Compound, Space group, System, Theory, Bader charge of Ti in the lowest-energy configuration [e], "m_Ti, lowest-energy state [Bohr magnetons]", Defect relaxation volume in the ground state [Å3], Shortest Ti-Pd distance in the lowest-energy state [angstrom], Shortest Ti-Si distance in the lowest-energy state [angstrom]
Pd₂Si, "P6̄2m, No. 189", interstitial Ti diffusion, r2SCAN, 1.40, 0, 18.0, 2.46, 2.58